Q: What does PBEsol give for Ni1 O4 V1 [P2/c] (-2.25% uniaxial strain along [010], other dimensions held)?
A: The calculated energy gap is 0.00 eV.

Q: What does HSE06+D3 give for CSe [Pnma]?
A: The calculated energy gap is 4.19 eV.

Task: estimate the PBEsol result for Hf1 Nb1 Se6 Sr2 [P4/mmm].
Answer: volume per atom 26.3 Å3/atom

Task: estimate the HSE06 result for Nb2Ti3Cu4 [P-3m1].
Answer: calculated energy gap 0.00 eV

Q: What does r2SCAN+rVV10 give for Co5 Cu1 Mo1 Ta1 [P4/mmm]?
A: The N(E) within ~0.2 eV of EF is 0.314 states/eV per atom, the DOS spin polarization near EF is -13.67 % and the max. atomic spin moment ms is 0.943 μ_B.

Q: What does MN15-L give for InGaF6 [R-3]?
A: The calculated direct gap Eg,dir is 5.770 eV.

Q: What does rev-vdW-DF2 give for MgSn2Br6 [C2/m]?
A: The formation energy is -1.27 eV/atom.

Q: What does HSE06 give for CuInSi2O6 [R3] (+1% biaxial strain in the (0001) plane, other dimensions held)?
A: The calculated energy gap is 2.08 eV.

Q: What does MS2 give for As1 B1 In2 P2 [I-4m2]?
A: The calculated energy gap is 0.37 eV.

Task: estimate the r2SCAN result for Nb5 Ru1 [P4/mmm] (+1% biaxial strain in the (001) plane).
Answer: volume per atom 17.4 Å3/atom

Task: estimate the LDA result for C1 O2 [Pbcn] (remark: doubtful: it includes the strain energy of another functional's geometry).
Answer: formation energy -1.41 eV/atom

Q: What does rVV10 give for Ir1 Te4 Zr1 [P2/m] (remark: without LO-TO splitting)?
A: The highest phonon wavenumber at q = 0 (without LO–TO splitting) is 202 cm-1.

Task: estimate the r2SCAN result for Cl8 Cs2 Hg2 Pd1 [C2/m] (on the lattice of Rb2PdHg2Cl8) (remark: doubtful).
Answer: hole conductivity effective mass (directional harmonic mean) 3.377 m_e

Task: estimate the SCAN result for C6 N6 Na2 Pt1 [P-31m].
Answer: calculated direct gap Eg,dir 6.215 eV

Q: What does HSE06 give for vacancy-ordered double perovskite Rb2PtCl6?
A: The calculated direct gap Eg,dir is 3.277 eV.

Task: estimate the r2SCAN result for Ga4N2PAs [P3m1] (P3m1 order with 30% unlike pairs).
Answer: density 5.304 g/cm^3, nearest-neighbor distance averaged over all atoms 2.089 Å, unit cell dimension a 3.557 Å and lattice parameter c 23.59 Å